DFT results

Q: What does r²SCAN with HSE06 band edges give for Cu₂InAlSe₄ [I4̄2m, #121]?
A: The p type limit above valence band is -0.22 eV and the n type limit below conduction band is 0.15 eV.

Q: What does r²SCAN+rVV10 give for Cr₂Te₂IBr [Pmm2, #25]?
A: The net moment is 1.02 μB/atom.

Q: What does r²SCAN give for the (010) Na₂CdCl₄ surface [Pbam, #55] (Cl termination above Na, from the bulk band edges)?
A: The electron affinity is 2.74 eV.

Task: estimate the r²SCAN result for migration of the N_C–Vac_C pair in 4H-carborundum (q = +2, unpaired electrons: 1) (remark: this method missed its lab check).
Answer: migration barrier (within the (0 0 1) plane) 4.36 eV

Task: estimate the HSE06 result for the (0001) surface of Ba3Y4O9 [R32] (ending in Y over 3 O, from the bulk band edges).
Answer: electron affinity -1.98 eV

Q: What does r²SCAN give for the (101) YbPd₂Si₂ surface [I4/mmm, #139] (Yb termination above Pd and, on the other side, Pd termination above Si)?
A: The mean surface energy is 1.46 J/m² and the mean tensile surface stress averaged over directions is 0.6 N/m.

Q: What does HSE06 give for S on O's site next to interstitial O in α-quartz SiO2 [P3221] (remark: S_O–O_i(+2) has rearranged away from the named sites; the host may rearrange around S_O–O_i(+2))?
A: The net spin moment (charge +2) is 0 μB.

Task: estimate the r²SCAN+rVV10 with HSE06 band edges result for the point defect N_Se in HgCd₃Se₄ [P4̄3m, #215] (optimal growth conditions for forming the defect) (remark: further charges may be stable).
Answer: formation energy with Fermi level at valence band top (charge -1) 4.46 eV

Q: What does r²SCAN with HSE06 band edges give for the point defect Mn_La in La₃AgSiSe₇ [P6₃, #173] (optimal growth conditions for forming the defect) (remark: further charges may be stable)?
A: The formation energy with Fermi level at valence band top (charge +5) is 1.69 eV, the formation energy with Fermi level at valence band top (charge +4) is 1.84 eV, the formation energy with Fermi level at valence band top (charge +3) is 1.56 eV, the formation energy with Fermi level at valence band top (charge +2) is 1.54 eV, the formation energy with Fermi level at valence band top (charge +1) is 1.61 eV and the formation energy with Fermi level at valence band top (charge 0) is 1.62 eV.

Task: estimate the r²SCAN result for SrGa₂Sb₂O₇ [R32, #155].
Answer: energy of formation -2.01 eV/atom

Q: What does r²SCAN with HSE06 band edges give for the point defect Prᵢ in orthorhombic praseodymium orthoborate?
A: The unpaired electrons outside 4f shells (charge +3) is 0.00, the unpaired electrons outside 4f shells (charge +2) is 1, the unpaired electrons outside 4f shells (charge +1) is 0.00, the unpaired electrons outside 4f shells (charge 0) is 1, the unpaired electrons outside 4f shells (charge -1) is 0.00 and the unpaired electrons outside 4f shells (charge -2) is 1.

Task: estimate the r²SCAN+U result for the (001) facet of Sr₂Mn(PO₄)(P₂O₇) [P2₁/c, #14] (a half-occupied layer of O termination above a half-occupied layer of O and P, from the bulk band edges).
Answer: electron affinity 6.32 eV

Task: estimate the r²SCAN with HSE06 band edges result for the point defect Nᵢ in monoclinic hafnium dioxide [P2₁/c, #14] (remark: further charges may be stable).
Answer: unpaired electrons (charge +3) 0.00, unpaired electrons (charge +2) 1, unpaired electrons (charge +1) 0.00, unpaired electrons (charge 0) 1, unpaired electrons (charge -1) 0.00 and unpaired electrons (charge -3) 0.00

Task: estimate the r²SCAN+rVV10 with HSE06 band edges result for the point defect Ni_Bi in tetradymite (Bi₂Te₂S).
Answer: unpaired electrons (charge +1) 0.00, unpaired electrons (charge 0) 1 and unpaired electrons (charge -1) 2

Task: estimate the HSE06 result for the (011) MnNbF₆ surface [P1̄, #2] (a half-occupied layer of F termination above 2 F and MnNb, from the bulk band edges).
Answer: ionization energy 6.28 eV

Q: What does r²SCAN give for the interchange of one Cu atom and one Lu atom in LuCuO₃ [Pnma, #62] (charge: 0) (remark: ends as another defect, in which an exchanged atom lies far from the site that it was given)?
A: The energy to exchange two nearby atoms is 2.79 eV.

Task: estimate the r²SCAN result for the (101) Ce₅Tl₃ surface [I4/mcm, #140] (Tl termination above Ce and, on the other side, Ce termination above Ce).
Answer: mean surface energy 0.86 J/m² and mean tensile surface stress averaged over directions 0.4 N/m

Measurements on BaF2 (Fm-3m) find a surface energy of 0.28 J/m² (single crystal, solid-vapour).
Q: What does r²SCAN give for the (331) cubic barium difluoride surface [Fm3̄m, #225] (F termination above Ba)?
A: The surface energy is 0.45 J/m2.

Q: What does HSE06 give for the (010) surface of Ba2LaAlTe5 [Cmc21] (ending in LaTe over Te, from the bulk band edges)?
A: The ionization energy is 5.25 eV.

Task: estimate the r²SCAN+rVV10 with HSE06 band edges result for the point defect Te_Pb in rock-salt lead(II) telluride [Fm3̄m, #225] (remark: further charges may be stable).
Answer: zero phonon line (hole capture at charge 0) 0.59 eV, relaxation energy (hole capture at charge 0) 0.41 eV, mean phonon energy (hole capture at charge 0) 6 meV, lower bound on the Huang Rhys factor (hole capture at charge 0) 68.7 and classical barrier to nonradiative capture (hole capture at charge 0) 0.02 eV

Q: What does r²SCAN give for the (010) surface of LaSi3N5 [P212121] (ending in N over Si, from the bulk band edges)?
A: The ionization energy is 5.38 eV.

Q: What does r²SCAN give for the (0001) Ti₃Al₄C₆ surface [R3̄m, #166] (Al termination above C)?
A: The tensile surface stress averaged over directions is 2.3 N/m.

Task: estimate the r²SCAN result for the (101) SnGe₂Si surface [I4̄2d, #122] (Sn termination above Ge, from the bulk band edges).
Answer: electron affinity 3.66 eV

Q: What does r²SCAN give for the (017) Ru₄Si₃ surface [Pnma, #62] (Ru₄Si₃ termination above Ru₄Si₃)?
A: The tensile surface stress averaged over directions is 4.3 N/m.